Relaxed structures from a DFT study of randomly placed Si vacancies in CoSi (P213); 6.2 per 100 lattice sites, or 12% of the Si sites, begun with parallel moments

They can include metastable forms, forms that only their symmetry keeps from distorting, and reference structures, such as a clean host or a free molecule. Many lattices were held, and may come from another functional. Learned potentials proposed many of the starting structures, and made any amorphous part.

A periodic cell (96 Co and 84 Si atoms, net moment 7.8 μB), relaxed in PBEsol with the lattice free:
180
Lattice="-0.0023 -8.7103 -8.6966 0.0049 -8.7151 8.7013 -13.0417 -4.3543 -0.0042" pbc="T T T"
Co -12.472 -12.445 -8.051
Si -2.887 -10.195 -8.01
Co -5.003 -10.263 -7.183
Si -1.571 -7.996 -7.154
Co -0.63 -10.246 -7.127
Co -11.485 -13.699 -5.873
Si -12.314 -11.599 -5.875
Si -8.036 -11.635 -5.929
Co -7.116 -9.339 -5.925
Co -2.834 -9.35 -5.88
Si -3.726 -11.564 -5.845
Si -9.327 -13.748 -5.066
Si -5.155 -13.729 -5.04
Co -10.241 -11.521 -4.955
Co -5.944 -11.522 -5.013
Co -1.574 -11.533 -5.003
Si -9.357 -9.407 -5.037
Si -4.969 -9.391 -5.032
Si -0.764 -9.424 -4.98
Co -1.565 -7.168 -4.994
Co -5.86 -7.106 -4.976
Co -3.748 -12.454 -3.755
Si -2.955 -5.849 -3.752
Co -12.416 -16.794 -3.724
Si -11.535 -14.561 -3.678
Si -2.871 -14.557 -3.678
Co -12.416 -12.444 -3.743
Co -8.051 -12.439 -3.743
Si -11.564 -10.197 -3.657
Si -7.203 -10.216 -3.674
Co -12.412 -8.073 -3.696
Co -8.04 -8.083 -3.719
Co -3.723 -8.044 -3.747
Si -10.157 -16.747 -2.864
Si -10.154 -12.381 -2.853
Si -5.884 -12.431 -2.897
Si -1.552 -12.329 -2.891
Si -1.555 -8.1 -2.909
Si -5.82 -8.021 -2.867
Co -9.325 -14.606 -2.837
Co -4.971 -14.617 -2.8
Co -0.648 -14.631 -2.793
Co -5.016 -10.276 -2.826
Co -0.6 -10.278 -2.798
Co -9.314 -10.249 -2.838
Si -10.126 -8.06 -2.767
Co -0.661 -5.987 -2.796
Co -9.283 -5.892 -2.784
Co -4.997 -5.904 -2.711
Co -7.134 -18.035 -1.586
Si -7.966 -15.888 -1.565
Si -3.647 -11.535 -1.559
Co -11.527 -9.343 -1.554
Co -2.827 -4.988 -1.577
Co -11.474 -18.065 -1.533
Si -12.349 -15.943 -1.483
Si -3.67 -15.935 -1.504
Co -11.496 -13.697 -1.541
Co -7.158 -13.668 -1.515
Co -2.802 -13.691 -1.538
Si -12.349 -11.568 -1.488
Si -8.052 -11.509 -1.459
Co -7.134 -9.311 -1.546
Co -2.818 -9.341 -1.512
Si -12.399 -7.239 -1.512
Si -3.665 -7.218 -1.506
Co -7.188 -4.95 -1.539
Si -8.044 -7.206 -1.389
Si -0.714 -4.982 -0.761
Si -9.302 -18.179 -0.703
Si -5.028 -18.145 -0.703
Si -9.364 -13.759 -0.697
Si -0.682 -13.755 -0.663
Si -5.039 -13.741 -0.674
Si -5.041 -9.395 -0.695
Si -0.692 -9.396 -0.687
Co -5.885 -2.839 -0.663
Co -10.216 -15.891 -0.623
Co -5.887 -15.872 -0.615
Co -1.559 -15.86 -0.606
Co -10.234 -11.556 -0.627
Co -5.901 -11.515 -0.615
Co -1.542 -11.527 -0.622
Co -5.92 -7.157 -0.616
Co -1.556 -7.153 -0.63
Co -10.259 -7.112 -0.602
Si -9.326 -4.978 -0.613
Co -1.554 -2.786 -0.6
Si -5.185 -5.017 -0.529
Co -8.027 -16.813 0.614
Co -3.74 -16.786 0.602
Co -12.401 -12.452 0.629
Co -8.077 -12.443 0.619
Co -3.735 -12.424 0.625
Si -11.472 -10.161 0.637
Co -12.405 -8.068 0.625
Co -8.055 -8.114 0.647
Co -3.733 -8.073 0.618
Si -2.876 -5.802 0.649
Co -7.818 -3.817 0.575
Co -3.732 -3.674 0.55
Si -11.503 -18.989 0.73
Si -7.188 -19.003 0.652
Co -12.403 -16.821 0.655
Si -11.532 -14.57 0.695
Si -7.176 -14.542 0.716
Si -7.272 -10.229 0.703
Si -2.863 -10.211 0.688
Si -11.488 -5.767 0.714
Si -2.894 -14.593 0.757
Si -10.137 -8.068 1.443
Co -9.295 -18.963 1.537
Si -10.154 -16.755 1.499
Si -10.135 -12.355 1.54
Si -1.5 -12.379 1.531
Si -5.895 -7.966 1.481
Si -1.487 -8.02 1.494
Co -9.285 -5.888 1.518
Co -0.605 -5.886 1.522
Si -1.5 -3.668 1.487
Si -5.765 -16.702 1.554
Co -9.296 -14.619 1.557
Co -4.992 -14.58 1.56
Co -0.632 -14.605 1.611
Si -5.859 -12.377 1.561
Co -9.316 -10.268 1.58
Co -4.992 -10.253 1.557
Co -0.624 -10.261 1.567
Co -4.942 -5.926 1.576
Co -7.146 -4.986 2.564
Co -11.478 -18.043 2.826
Co -11.498 -13.702 2.824
Co -2.811 -13.654 2.805
Si -12.366 -11.58 2.846
Co -11.485 -9.343 2.811
Co -7.11 -9.325 2.807
Co -2.793 -9.347 2.785
Si -12.347 -7.21 2.849
Co -2.827 -4.963 2.788
Si -12.37 -15.932 2.907
Si -7.972 -15.921 2.868
Co -7.129 -13.687 2.866
Si -3.688 -11.568 2.929
Si -3.678 -7.231 2.865
Si -7.968 -7.147 2.851
Si -9.31 -9.467 3.644
Si -9.343 -13.697 3.657
Co -5.92 -11.555 3.716
Co -10.273 -11.521 3.743
Si -0.75 -9.451 3.745
Si -4.986 -9.434 3.706
Co -10.216 -7.171 3.706
Co -5.89 -7.154 3.707
Co -1.546 -7.166 3.709
Si -0.69 -5.035 3.661
Co -10.202 -15.868 3.759
Si -0.749 -13.727 3.773
Co -1.571 -11.548 3.768
Co -3.849 -12.548 4.917
Co -8.056 -8.107 4.931
Si -7.131 -14.523 5.037
Co -12.406 -12.456 4.986
Co -8.047 -12.433 4.963
Si -7.224 -10.275 5.027
Si -11.546 -10.209 5.045
Co -3.723 -8.061 4.986
Si -11.544 -14.574 5.056
Si -5.859 -12.396 5.849
Si -1.522 -8.087 5.812
Si -5.872 -7.988 5.797
Si -10.093 -12.367 5.907
Co -9.309 -10.269 5.888
Co -4.992 -10.27 5.892
Co -0.635 -10.274 5.925
Si -3.407 -11.542 6.882
Co -11.475 -13.674 7.159
Si -12.342 -11.567 7.229
Co -2.789 -9.335 7.177
Si -0.683 -9.396 8.026
Co -10.209 -11.547 8.093
